Calculated properties

- BeZnO₂ [I4̄2d]: HSE06 formation energy of the most stable exchange antisite pair 0.97 eV
- Zr₄BN₃ (100) [Pm3̄m]: the study of adsorption in BEEF-vdW (on RPBE's structures) BEEF-vdW ensemble spread of the O* binding energy 0.26 eV
- SnDy₄Te₃ [I4/mmm]: r²SCAN B_0 65 GPa
- InSr (010) [Fdd2]: r²SCAN E_ad (intact H₂O, r2SCAN) -0.86 eV
- Pd₅Tb₂Li [I4/mmm]: r²SCAN theoretical density 10.38 g cm⁻³, signed distance to the hull of all other phases (positive above) -21 meV/atom, density of states at the Fermi level 0.17 per eV per atom
- HfZr2N3 [P-3m1], dilute Cr solute: PBEsol enthalpy of solution of Cr substituting for Hf 0.47 eV, E_sol(Cr_Hf) at the solubility limit 0.89 eV, volume change per Cr atom substituting for Hf -4.7 Å3
- Rh₃CaB₂ (101̄0) [P6/mmm]: the study of adsorption in HSE06 (starting from r2SCAN's structures) E_ads of CO (HSE06) -2.279 eV
- AgNa₁₅Rb₈Sb₈Se₃₂ [I4̄]: HSEsol calculated VBM–CBM gap 2.20 eV